First-principles data

compound  symmetry  theory  remark  energy of mixing from TiN and CrN in the Fm-3m structure [meV/atom]
TiCrN2  P4/mmm  DFT-PBEsol  doubtful: the cell and its end members may not have kept one structure  -33.47